4H-SiC, Fe replacing Si (Fe_Si), 4H stacking, hexagonal Si position, Q = +2, 2 unpaired electrons per defect, N_def = 1·10²⁰ cm⁻³, RTA solution at 300 K without free-carrier scattering by PBEsol (partly with r2SCAN force constants) + T-matrix and Boltzmann transport (remark: the same calculation in r2SCAN missed its lab check on dopants that give free carriers; the defect's scattering is probably a little low; leaves out scattering by the defect's spin or reorientation; from a small supercell, whose images affect the defect strongly; sensitive to a small gap between the defect's levels) -> cut-off frequency below which phonon modes account for 50% of the lattice heat conduction 3.2 THz, MFP below which phonons contribute 50% of the lattice thermal conductivity 1200 nm
diamond-cubic Ge (space group Fd-3m), substitutional Sr dopant (Sr_Ge), charge state -2, off-site Sr (interstitial–vacancy-like), free-carrier scattering neglected, defect concentration 1×10²⁰ cm⁻³, 300 K, RTA by HSE06 (partly with r2SCAN force constants) + T-matrix and Boltzmann transport (remark: the same calculation in r2SCAN missed its lab check on dopants that give free carriers; from a small supercell, whose images affect the defect strongly; rough, as an atom is too loosely held to be harmonic) -> cut-off frequency below which phonon modes account for 50% of the lattice heat conduction 1.3 THz, MFP below which phonons contribute 50% of the lattice thermal conductivity 92 nm
wurtzite InN (space group P6_3mc), Hf replacing In (Hf_In), q = +1, defect density 1×10²⁰ cm⁻³, RTA at 300 K, without phonon-carrier scattering by HSE06 (partly with r2SCAN force constants) + T-matrix and Boltzmann transport (remark: the same calculation in r2SCAN missed its lab check on dopants that give free carriers; the defect's scattering is probably a little low) -> cut-off frequency below which phonon modes account for 50% of the lattice heat conduction 2.4 THz, MFP below which phonons contribute 50% of the lattice thermal conductivity 210 nm
wurtzite GaN (space group P63mc), interstitial Fe, charge +3, 5 unpaired electrons, no free-carrier scattering, 1e20 defects/cm³, 300 K, relaxation-time approximation by PBEsol (partly with r2SCAN force constants) + T-matrix and Boltzmann transport (remark: the same calculation in r2SCAN missed its lab check on dopants that give free carriers; the defect's scattering is probably a little low; leaves out scattering by the defect's spin or reorientation) -> cut-off frequency below which phonon modes account for 50% of the lattice heat conduction 1.7 THz, MFP below which phonons contribute 50% of the lattice thermal conductivity 1300 nm
cubic BAs (space group F-43m), Mo on B's site, neutral, 1 unpaired electron, 1e20 defects/cm³, 300 K, relaxation-time approximation by r2SCAN + T-matrix and Boltzmann transport (remark: this method missed its lab check; leaves out scattering by the defect's spin or reorientation; rough, as its electronic state depends on the k-points) -> cut-off frequency below which phonon modes account for 50% of the lattice heat conduction 3.6 THz, MFP below which phonons contribute 50% of the lattice thermal conductivity 150 nm
cubic BP, Y replacing B (Y_B), charge state +2, off-center Y, free-carrier scattering neglected, defect concentration 1×10²⁰ cm⁻³, 300 K, RTA by r2SCAN + T-matrix and Boltzmann transport (remark: this method missed its lab check on dopants that give free carriers; rough, as its electronic state depends on the k-points; rough, as an atom is too loosely held to be harmonic; sensitive to a small gap between the defect's levels; its structure depends on the supercell's size) -> cut-off frequency below which phonon modes account for 50% of the lattice heat conduction 5.5 THz, MFP below which phonons contribute 50% of the lattice thermal conductivity 74 nm
wurtzite BeO, La replacing Be (La_Be), q = +1, defect density 1×10²⁰ cm⁻³, RTA at 300 K, without phonon-carrier scattering by r2SCAN + T-matrix and Boltzmann transport (remark: this method missed its lab check on dopants that give free carriers; the defect's scattering is probably a little low) -> cut-off frequency below which phonon modes account for 50% of the lattice heat conduction 10 THz, MFP below which phonons contribute 50% of the lattice thermal conductivity 30 nm
cassiterite (SnO2), Al replacing Sn (Al_Sn), charge 0, 1 unpaired e⁻, defect conc. 1E20/cm³, temp. 300 K, BTE-RTA by PBEsol (partly with r2SCAN force constants) + T-matrix and Boltzmann transport (remark: the same calculation in r2SCAN missed its lab check; leaves out scattering by the defect's spin or reorientation; sensitive to a small gap between the defect's levels) -> cut-off frequency below which phonon modes account for 50% of the lattice heat conduction 2.5 THz, MFP below which phonons contribute 50% of the lattice thermal conductivity 61 nm
c-BN, Mo interstitial (Mo_i), defect charge q = 0, n_def = 1 × 10^20 cm^-3, T = 300 K, RTA solution by r2SCAN + T-matrix and Boltzmann transport (remark: this method missed its lab check) -> cut-off frequency below which phonon modes account for 50% of the lattice heat conduction 6.5 THz, MFP below which phonons contribute 50% of the lattice thermal conductivity 56 nm
α-Al2O3 (space group R-3c), Sc replacing Al (Sc_Al), q = -1, 1 unpaired spin, defect density 1e20 cm⁻³, RTA at 300 K without phonon-carrier scattering by r2SCAN + T-matrix and Boltzmann transport (remark: this method missed its lab check on dopants that give free carriers; the defect's scattering is probably a little low; leaves out scattering by the defect's spin or reorientation) -> cut-off frequency below which phonon modes account for 50% of the lattice heat conduction 4.3 THz, MFP below which phonons contribute 50% of the lattice thermal conductivity 58 nm
β-Ga2O3 (space group C2/m), Sr replacing Ga (Sr_Ga), Ga_oct site, q = -1, 1×10²⁰ defects cm⁻³, T = 300 K, RTA without phonon-electron scattering by PBEsol (partly with r2SCAN force constants) + T-matrix and Boltzmann transport (remark: the same calculation in r2SCAN missed its lab check on dopants that give free carriers; the defect's scattering is probably a little low) -> cut-off frequency below which phonon modes account for 50% of the lattice heat conduction 2.1 THz, MFP below which phonons contribute 50% of the lattice thermal conductivity 51 nm
zinc blende GeSi, Co replacing Ge (Co_Ge), ordered model, q = 0, 1 unpaired electron(s), 1×10²⁰ cm⁻³ defects, T = 300 K, RTA by r2SCAN + T-matrix and Boltzmann transport (remark: this method missed its lab check; leaves out scattering by the defect's spin or reorientation; rough, as its electronic state depends on the k-points; the real, disordered material conducts heat much less well) -> cut-off frequency below which phonon modes account for 50% of the lattice heat conduction 2.8 THz, MFP below which phonons contribute 50% of the lattice thermal conductivity 91 nm
rhombohedral ZnInGaO4 (space group R3m), Ag replacing In (Ag_In), BTE-RTA, 300 K, ordered host, q = 0, spin moment 2 μB per defect, n_def = 1 × 10²⁰ cm⁻³ by HSE06 (partly with r2SCAN force constants) + T-matrix and Boltzmann transport (remark: the same calculation in r2SCAN missed its lab check; leaves out scattering by the defect's spin or reorientation; the change in the bonds probably reaches beyond the atoms calculated; the real, disordered material conducts heat much less well) -> cut-off frequency below which phonon modes account for 50% of the lattice heat conduction 1.8 THz, MFP below which phonons contribute 50% of the lattice thermal conductivity 160 nm
zinc blende GaAs, Au interstitial (Au_i), q = +1, defect density 1×10²⁰ cm⁻³, RTA at 300 K, without phonon-carrier scattering by r2SCAN + T-matrix and Boltzmann transport (remark: this method missed its lab check on dopants that give free carriers; the defect's scattering is probably a little low) -> cut-off frequency below which phonon modes account for 50% of the lattice heat conduction 2.0 THz, MFP below which phonons contribute 50% of the lattice thermal conductivity 57 nm
diamond (C), Cu interstitial (Cu_i), q = -2, 1 unpaired spin, defect density 1e20 cm⁻³, RTA at 300 K without phonon-carrier scattering by r2SCAN + T-matrix and Boltzmann transport (remark: this method missed its lab check on dopants that give free carriers; leaves out scattering by the defect's spin or reorientation) -> cut-off frequency below which phonon modes account for 50% of the lattice heat conduction 6.7 THz, MFP below which phonons contribute 50% of the lattice thermal conductivity 170 nm
B3 AlAs, F interstitial (F_i), q = -1, defect density 1×10²⁰ cm⁻³, RTA at 300 K, without phonon-carrier scattering by r2SCAN + T-matrix and Boltzmann transport (remark: this method missed its lab check on dopants that give free carriers; the defect's scattering is probably a little low) -> cut-off frequency below which phonon modes account for 50% of the lattice heat conduction 1.7 THz, MFP below which phonons contribute 50% of the lattice thermal conductivity 390 nm